| Compound | Symmetry | System | Theory | Remark | Result |
|---|---|---|---|---|---|
| amorphous phase of SiO2 | - | one H2 molecule, single-cell bottleneck in a ring containing 9 silicon and 9 oxygen atoms, center-to-nearest-atom distance 2.6 Å in the pristine glass, closest approach 2.39 Å between H and O | PBE0-D3(BJ) on r²SCAN+rVV10 geometries | not checked against measurements; a learned potential made the glass; one of the path's saddles is unconfirmed, so the barrier may be too low | bottleneck energy of the easiest permeation path through the glass, relative to the permeant in vacuum -0.04 eV; activation energy for diffusion, from the most stable site to the top of the easiest path through the glass 0.10 eV |
| o-hafnia | Pca21 | carbon-for-oxygen substitution (CO), charge +1, spin 1/2, on the O site with 4 Hf at a mean 2.18 Å, about C1 symmetry, nucleus: O with 4 Hf at 2.14 to 2.22 Å, 2.78 Å from the atom with the most spin | hybrid DFT (HSE06) | the electron may be partly the host's own | isotropic hyperfine parameter a for ¹⁷O -8.04 MHz; anisotropic ¹⁷O hyperfine coupling constant b (A∥ = a + 2b) -2.84 MHz; quadrupolar coupling constant χ of oxygen-17 -1.23 MHz; EFG asymmetry parameter η 0.70; Voronoi spin population of the atom 0.018 electrons; PAW-sphere s spin population of the atom 0.001 electrons |
| gas-phase dissociation ZrMe(OMe)⁺ → ZrMe + OCH3⁺ (rearranged) | - | - | ωB97M-V//ωB97X-D3(BJ) | not checked against measurements; a ground state's spin is unsure | energy of dissociation at 0 K 6.22 eV |
| bare Cu(110) surface | - | reaction Hf(NMe2)4 → Hf(NMe2)3* + NMe2* (Hf(NMe2)4 = tetrakis(dimethylamido)hafnium) at a full inhibitor layer of butanethiol (bound by BuSH → C4H9S* + ½ H2; 5.6 per nm²), in-plane cell area 1.08 nm², pressure of the gas 10 Pa | transition-state theory on rev-vdW-DF2//r²SCAN+rVV10 | not checked against measurements; a surface atom is drawn up, over an unknown barrier; from a constrained structure, not a true saddle; the final products' energy is unknown; the inhibitors move aside, over an unknown barrier; with estimated vibrations | log10 of the net rate per site in s⁻¹ at 150 °C, ignoring competing reactions -52.1; log10 of the net rate per site in s⁻¹ at 250 °C, ignoring competing reactions -43.2; log10 of the net rate per site in s⁻¹ at 350 °C, ignoring competing reactions -37.1 |
| α-Al2O3(0001) (initially bare) after replacement of 2.9 O/nm² with 2 F per O | - | reaction O(surface) + 2 HF(g) → 2 F(surface) + H2O(g), 1.37 nm² surface cell | r²SCAN+rVV10 | not checked against measurements | ΔEr averaged over coverage from 0 to this value -2.96 eV; average ΔE of reaction over the coverage range from 0.7 per nm² to the present coverage -3.07 eV |
| one Mn adatom on unsupported graphene with a divacancy whose 4 edge carbons are replaced in alternation by N and O | - | - | HSE06+rVV10 on r²SCAN+rVV10 geometries | the same calculation in r2SCAN+rVV10 missed its lab check | adsorption energy at the most stable site, relative to the isolated atom (positive = bound) 2.84 eV; ETS − E_free atom for penetration through the sheet -2.62 eV; energy at the global minimum site vs. adatom on the pristine sheet -2.81 eV; ETS for penetration vs. adatom on the pristine sheet -2.59 eV |
| Cl-covered Ge(111) | - | reaction PH3(g) + Cl* → PH2* + HCl(g) (exchange with a surface group; the two bonds swap partners) at a surface Ge atom, 1.25 nm² cell | r²SCAN+rVV10 | not checked against measurements; a higher saddle may lie on the way; the saddle covers only a later part of the step | activation energy with respect to the adsorbed reactant 1.33 eV; ETS − E(separated reactants) 1.21 eV; reverse barrier height with respect to the products in their adsorbed state 1.27 eV; energetic span of the reaction path, desorption included (largest rise from any state to a later one) 1.33 eV |
| clean Co(0001) surface versus an a-SiO2 surface with 4.1 OH groups per nm² | - | initial uptake of bis(cyclopentadienyl)cobalt after the inhibitor aniline (100 Pa; a full layer wherever it stays), precursor partial pressure 10 Pa | transition-state theory on r²SCAN+rVV10 (no better than guessing on published processes) | this method missed its lab check on sticking probabilities; first steps on ideal surfaces, not a film's selectivity; one patch of a glass that a learned potential made; the slab has a lower form; this approach missed its lab check on selectivity; uptake on Co(0001) may be too high | log10[uptake rate on Co(0001) / uptake rate on SiO2] at 150 °C -2.6; log10[uptake rate on Co(0001) / uptake rate on SiO2] at 250 °C -2.5; log10[uptake rate on Co(0001) / uptake rate on SiO2] at 350 °C -2.2 |
| PSG with a 1:8 P:Si atomic ratio (modeled as Si32P4O74) | - | reaction P=O + HF → P(F)-OH of one molecule with one P=O bond, at an individual P=O group chosen for a low-lying transition state, bond distance 1.45 Å, target P bearing 4 O, the group's O linked to 1 P | r²SCAN+rVV10 | this method missed its lab check on reaction energies; the glass is a bond-switching model | ΔE_rxn (vs. free molecule + empty glass, negative = favourable) -0.28 eV |
| free-standing ML h-BN containing the C_B–H adatom complex | - | - | hybrid DFT (HSE06) | - | preferred charge state when the Fermi level lies at the middle of the band gap 0.00 e; sole thermodynamically stable charge 0.00 e |
| a-InGaZnO (In:Ga:Zn = 2:3:1) | - | O atom (bonded to 1 In and 2 Ga; 3.75 Å from the defect) at interstitial H (charge -1; as H on metal; nearest metals Zn at 1.6 Å, Ga at 1.9 Å, Zn at 2.3 Å, Ga at 2.8 Å and Ga at 3.0 Å) | LAK on r²SCAN geometries | such values missed their lab check; a learned potential made the glass; usually not the lowest form at this charge | ¹⁷O C_Q 5.86 MHz |
| V_N near the interface of coherently strained Al0.25Ga0.75N on GaN(0001) | - | 6.2 Å into the GaN from interface 2 (N-face (000-1) GaN against Al0.25Ga0.75N), site bonded to 4 Ga | hybrid DFT (HSE06) | one site in one model; this method missed its lab check | vertical transition level relative to the valence band maximum of GaN, q = +1 → 0 3.70 eV; relaxation energy after the vertical transition from charge +1 to 0 0.59 eV; vertical transition level relative to the valence band maximum of GaN, q = 0 → +1 2.31 eV; relaxation energy after the vertical transition from charge 0 to +1 0.81 eV; mass-weighted structural difference between the equilibrium geometries in charge states +1 and 0 3.2 amu^½ Å |
| gas-phase reaction SiH3(NsBu2) → SiH2 + HNsBu2 | - | - | ωB97M-V//PBE0-D3(BJ) | not checked against measurements | 298 K reaction enthalpy 261.4 kJ/mol; Gibbs free energy change of the reaction at 298 K and 1 bar 212 kJ/mol; Gibbs free energy change of the reaction at 500 K and 1 bar 178 kJ/mol; Gibbs free energy change of the reaction at 700 K and 1 bar 144 kJ/mol |
| breaking in water of the silicon–oxygen bond of Si(OH)3-OSiH3, a cluster mimicking SiO2, by NH2OH binding through its own oxygen | - | associative attack at 1 molar etchant, with 3 more water molecules included explicitly | ωB97M-V/C-PCM//B3LYP-D4 | this method missed its lab check | ΔG(separated reactants → reactant complex) at 25 °C 14.3 kJ/mol; Gibbs free energy change at 25 °C from the separated reactants to transition state 1 (Si-O bond-forming step) 48.2 kJ/mol; free-energy difference at 25 °C (first intermediate, an adduct, minus separated reactants) 40.2 kJ/mol; Gibbs energy ΔG of the 2nd intermediate (addition complex) relative to the infinitely separated reactants at 25 °C 87.4 kJ/mol; Gibbs free energy change from the separated reactants to the product complex at 25 °C 43.5 kJ/mol |
| amorphous indium-gallium oxide (1:1 In:Ga) | - | O atom (bonded to 1 In and 2 Ga; 3.85 Å from the defect) at an O vacancy (charge +2; the missing O was bonded to 1 In and 3 Ga; nearest metals In at 2.0 Å, Ga at 2.3 Å, Ga at 2.5 Å, Ga at 2.6 Å and Ga at 2.9 Å) | DFT (r2SCAN) | not checked against measurements; a learned potential made the glass; without the cell's charged background, about 0.2 eV higher per unit of positive charge; with the core hole its sign may differ | O 1s binding energy shift without final-state effects, relative to the O average in the defect-free film -0.20 eV; defect-induced initial-state shift in the O 1s binding energy of the same atom -0.15 eV |
| coincidence interface of Rh(111) with Si-terminated 3C-SiC(111) | - | near-coincidence 4:3 cell, rotated through 30°, SiC layer under 0.7% and 0.7% in-plane strain | DFT (PBEsol) | not checked against measurements; an idealized interface | cleavage work within the rhodium, leaving the interfacial rhodium layer attached 4.29 J/m² |
| CHCHCHC* → CHCHCH* + C* step on the tetragonal WSi2(112) surface with Si termination | - | - | harmonic transition-state theory on r²SCAN+rVV10//rev-vdW-DF2 | the same calculation in rev-vdW-DF2 missed its lab check on barriers; the surface itself rearranges; the barrier may be too low, as DFT didn't follow the whole path; a much lower path may exist | log10 k_fwd (s⁻¹) at 200 °C -6.0; log10 k_fwd (s⁻¹) at 300 °C -2.7; log10 k_fwd (s⁻¹) at 400 °C -0.3; log10 of the reverse rate constant in s⁻¹ at 300 °C, per site at unit coverages 4.8 |
| an isolated pair of neutral Ar and Ta atoms | - | lowest electronic state found, spin-unrestricted | scalar-relativistic r²SCAN | - | ⟨S²⟩(R = 2.2 Å) 8.76; ⟨S²⟩(R = 2.4 Å) 3.79; ⟨S²⟩(R = 2.6 Å) 3.79; ⟨S²⟩(R = 2.8 Å) 3.80; ⟨S²⟩(R = 3 Å) 3.80; ⟨S²⟩(R = 3.25 Å) 3.80 |
| amorphous Si3N4 with 4.3 NH2 and 4.3 NH per 100 Å² of surface | - | reaction SiMe2Cl2 → SiC2H6Cl* + Cl* (SiMe2Cl2 = dichlorodimethylsilane), 1.16 nm² supercell | r²SCAN+rVV10 | one patch of a glass that a learned potential made; the slab has a lower form | Si–N separation at the saddle point for the bond that forms 2.12 angstrom; dTS(Si–Cl) of the bond cleaved in the reaction 2.21 angstrom; minimum possible magnitude of the transition state's imaginary frequency 66 cm-1 |
| bcc Mo(100) roughened by 0.5 monolayer of its own atoms on random lattice sites and then under a thin melt-quenched MoO3 layer | - | 43×10¹⁴ atoms/cm² in the layer, 2-sample average, 159 Å² lateral cell | DFT (r2SCAN) | a learned potential made the layer; the bare face reconstructs in this cell | mean distance between added Mo atoms and their bonded Mo neighbors in the substrate 2.94 angstrom; avg. Mo-O bond length, deposit–substrate 2.11 angstrom |
| the (110) twin boundary in β-Ga2O3 | - | - | DFT (r2SCAN) | not checked against measurements; a lower structure may exist | σGB (grain boundary energy) 1.195 J/m²; ΔV/A 0.04 angstrom |
| dissociation of surface-bound cyclo[CH2CH2CH2CH2CH] into cyclo[CH2CH2CH2CHCH]* and H* on CoSi2(111) terminated by Si | - | - | harmonic transition-state theory on optB88-vdW//rev-vdW-DF2 | the same calculation in rev-vdW-DF2 missed its lab check on barriers | log10 k_fwd (s⁻¹) at 200 °C 2.3; log10 k_fwd (s⁻¹) at 300 °C 4.2; log10 k_fwd (s⁻¹) at 400 °C 5.5; log10 of the reverse rate constant in s⁻¹ at 300 °C, per site at unit coverages 8.3 |
| nickel monoaluminide | Pm-3m | Co impurity, chemical-potential range limited by precipitation of the pure elements or by vacancies forming spontaneously, without other compounds as competing phases | optB86b-vdW on r²SCAN geometries | the same calculation in r2SCAN missed its lab check; this route is in doubt | activation energy for Ni-vacancy-mediated diffusion at equilibrium under Ni-rich conditions, referenced to the most stable site 4.01 eV; equilibrium activation energy Q for diffusion via Al vacancies in the Ni-rich limit, measured from its lowest-energy site 2.74 eV; equilibrium activation energy Q for diffusion via Ni vacancies in the Al-rich limit, measured from its lowest-energy site 2.95 eV; activation energy for Al-vacancy-mediated diffusion at equilibrium under Al-rich conditions, referenced to the most stable site 5.93 eV |
| gaseous Rh(NO)⁺ | - | doublet, cation of: nitrosylrhodium | ωB97X-D3(BJ) | - | Rh–N distance 1.742 angstrom |
| cyclo[C(CH2CH3)(O)CHCHCHCH](ad) → C5H4Et(ad) + O(ad) on rhodium (111) | - | - | harmonic transition-state theory on optB88-vdW//rev-vdW-DF2 | the same calculation in rev-vdW-DF2 missed its lab check on barriers | log10 k_fwd (s⁻¹) at 200 °C 9.0; log10 k_fwd (s⁻¹) at 300 °C 9.7; log10 k_fwd (s⁻¹) at 400 °C 10.2; log10 of the reverse rate constant in s⁻¹ at 300 °C, per site at unit coverages 0.4 |
| 2H-MoS2 (P63/mmc) with Nb on 12.5% of the Mo sites (2.3×10²¹ cm⁻³) | - | bulk layered crystal, periodic array of neutral dopants, at the undoped r2SCAN+rVV10 lattice, no spin-orbit coupling | r²SCAN on r²SCAN+rVV10 geometries | the same calculation in HSE06 missed its lab check | calculated change in Eg with doping (host-like valence edge to host-like conduction edge) -0.129 eV |
| electron-impact dissociative attachment of H2S gas forming SH and H⁻ | - | - | PBE0-D3(BJ)//ωB97X-D3(BJ) | not checked against measurements | thermodynamic threshold (T = 0 K) 3.17 eV |
| 4H-silicon carbide | - | palladium-for-silicon substitution (PdSi), ground-state structure at each charge state q | DD-r²SCAN | not checked against measurements | lowest principal value of the defect elastic dipole, q = +1, Fermi energy at the valence-band maximum (expansion positive) 6.4 eV; intermediate principal value of the elastic dipole tensor (positive = expansive) for charge state +1, Fermi level at the VBM 6.4 eV; largest principal value of the elastic dipole tensor in charge state +1 with the Fermi level at the VBM (positive for lattice expansion) 11.4 eV |
| pseudomorphic Fe on Re(0001) | - | - | DFT (PBEsol) | the same calculation in r2SCAN+rVV10 missed its lab check on wetting | differential formation energy per atom of monolayer 3 (reference: unstrained bulk metal) 0.33 eV |
| platinum silicide | Pnma | Pt randomly substituted for Si, defect-to-lattice-site ratio 3.0:100, corresponding to 6% of the silicon positions | r²SCAN on PBEsol geometries | the perfect host distorts too | estimated relative weight of Si states in the Fermi-level PDOS 19 %; estimated relative weight of Pt states in the Fermi-level PDOS 81 % |
| a regular O atom (as a self-trapping site) near the interface of amorphous HfO2 on amorphous In3GaZn2O8 | - | 5.3 Å into the amorphous HfO2 from interface 2, at a site bonded to 2 Hf | DFT (r2SCAN) | one site in one model; one charge is only metastable; the glass itself may hold the carrier; the carrier is trapped on other atoms nearby; the same calculation in HSE06 missed its lab check | thermodynamic charge-state transition energy (+1/0) measured from the valence band top of amorphous In3GaZn2O8 -0.04 eV |
| LiIr3 | Imm2 | relaxed using the r2SCAN functional, a the shortest axis and b the longest | LAK | - | a-axis ρ₀λ figure of merit in the constant-mean-free-path approximation 5.63 ×10⁻¹⁶ Ω m²; ρλ along the b axis at constant λ 11.1 ×10⁻¹⁶ Ω m²; ρ₀λ product along c (constant mean free path approximation) 8.76 ×10⁻¹⁶ Ω m²; ρ·λ (constant-MFP model, with ρ taken as 3/Tr σ) 7.86 ×10⁻¹⁶ Ω m² |